Computed values

## germanium (100) surface in the 2×1 reconstruction with one fluorine atom at each end of every dimer, etch step (*Ge)2GeF2 + HCl(g) → (*Ge)GeClF2 + *GeH (HCl breaking the Ge-Ge back bond; once the site has reacted with 1 F2), 1.28 nm² slab model
r²SCAN+rVV10 results
bond length d_Ge–Cl in the product for the bond formed in the reaction: 2.11 Å
bond length d_Ge–H in the product for the bond formed in the reaction: 1.54 Å

## (100)-oriented Si0.5Ge0.5 with a 2×1 surface whose dimer atoms each carry one H, etch step (*Ge)2(*SiH)Ge• + CCl4(g) → (*Ge)2(*SiH)GeCl + CCl3(g) (the dangling bond taking Cl from CCl4), 1.22 nm² slab model
r²SCAN+rVV10 results
remark: one random arrangement of the alloy
bond length d_Ge–Cl in the product for the bond formed in the reaction: 2.19 Å